Sc5Ir4Ga (space group Pmma), (001) surface | r²SCAN | surface energy σ 1.42 J m⁻²
trigonal BaTi30Mo6N39 (barium titanium molybdenum nitride) (space group P-31m) | r²SCAN | surface energy γ of the lowest-energy face in its most stable termination 0.11 J m⁻² | work function Φ for the most stable facet and termination 2.09 eV
monoclinic Sn6Nb5Se16 (tin niobium selenide) (space group C2) | r2SCAN+rVV10 | mass density 6.21 g/cm3 | formation energy ΔE_cp relative to the most competing phases 9 meV per atom | cohesive energy (E_coh) 4.39 eV atom⁻¹ | N(E_F) 0.40 per eV per atom
rhombohedral PbCd2HfO6 (lead cadmium hafnium oxide) (space group R3) | r²SCAN | ΔE_f -1.92 eV atom⁻¹
monoclinic NaTiS4 (sodium titanium sulfide) (space group P21/c) | r2SCAN+rVV10 | ΔE_f -1.14 eV atom⁻¹
trigonal Ni6Cu3Ga2Si (nickel copper gallium silicide) (space group P-3m1) | r²SCAN | mean atomic volume 11.2 Å³ per atom
monoclinic W-Os-Ir compound WOsIr2 (space group P2/m) | GGA-PBEsol | ΔE_f -0.14 eV atom⁻¹
tetragonal Ni-Pt-Al compound NiPt6Al(113) surface (space group P4/mmm) | r²SCAN | surface energy σ 1.81 J m⁻²
Ba2Cu3Si (space group P6/mmm), (20-21) surface | r²SCAN | vacuum work function 2.85 eV
orthorhombic MnFe2B (manganese iron boride) (space group Pnma), (011) surface plane | r²SCAN | surface energy σ 2.54 J m⁻²
Na2HfTe3 (space group C2/c), (101) surface | the study of adsorption in HSE06 (starting from r2SCAN+rVV10's structures) | adsorption energy E_ads of CO calculated with the HSE06 hybrid functional -0.69 eV
trigonal Y2Be3Si5 (yttrium beryllium silicide) (space group P-3m1) | r²SCAN | ΔE_f -0.25 eV atom⁻¹
trigonal Tl32BiO56P15 (space group P3m1) | r²SCAN | mean atomic volume 17.0 Å³ per atom
monoclinic Dy4Mg7Ge6 (dysprosium magnesium germanide) (space group C2/m) | r²SCAN (remark: 4f moments left out) | magnetization M 0.00 μB/atom
hexagonal Ir3B (iridium boride) (space group P63/mmc), (10-10) surface plane | r²SCAN | vacuum work function 5.43 eV
monoclinic Nb4Sr3O12F2 (space group C2/c) | r²SCAN | mean atomic volume 13.8 Å³ per atom
LiAlTe2 (space group I-42d) | r²SCAN | magnetization M 0.00 μB/atom
trigonal Ta2V4O9 (tantalum vanadium oxide) (space group P-3c1), (10-11) surface plane | r²SCAN | surface energy σ 1.64 J m⁻²
rhombohedral Zr2NiN2Se2(0001) surface (space group R-3m) | r²SCAN | surface energy σ 0.90 J m⁻²
monoclinic W3Mg4TeO16(001) surface (space group C2) | r²SCAN | surface energy σ 0.79 J m⁻²
monoclinic ScHf3C4 (scandium hafnium carbide) (space group P2/m) | r²SCAN | ΔE_f -0.95 eV atom⁻¹
triclinic Ag15Ta14O42 (silver tantalum oxide) (space group P-1), (010) surface plane | r²SCAN | surface energy σ 0.79 J m⁻²
tetragonal Ba-Ru-Ga compound BaRu2Ga6 (space group I4/mmm) | r²SCAN | mass density 7.66 g/cm3 | formation energy ΔE_cp relative to the most competing phases 123 meV per atom | cohesive energy (E_coh) 3.88 eV atom⁻¹ | N(E_F) 0.36 per eV per atom
trigonal Ta4Ir4Sr4Ba3KO24 (space group P-3m1) | r²SCAN | ΔE_f -2.58 eV atom⁻¹
tetragonal La3BiMgO4 (lanthanum bismuth magnesium oxide) (space group I4mm) | HSE | computed min. direct gap 0.83 eV
cubic Ca-Ir compound Ca2Ir (space group Fm-3m) | r2SCAN+rVV10 | computed band gap 0.00 eV
orthorhombic CaSrNaSiO4F(010) surface (space group Ima2) | r²SCAN | ionisation energy 4.64 eV
KPb7Mo8O32 (space group P-4) | HSE | computed band gap 0.00 eV
hexagonal Hf3Pb2C2 (hafnium lead carbide) (space group P-6m2) | r²SCAN | mean atomic volume 18.3 Å³ per atom
trigonal Cr3H3SiCO6 (space group P-3) | r2SCAN+U+rVV10 | ΔE_f -1.83 eV atom⁻¹
Nb6Hg2Ga2C3 (space group P-3m1) | r2SCAN+rVV10 | magnetization M 0.00 μB/atom
FePtP6 (space group C2/m) | r²SCAN | magnetization M 0.00 μB/atom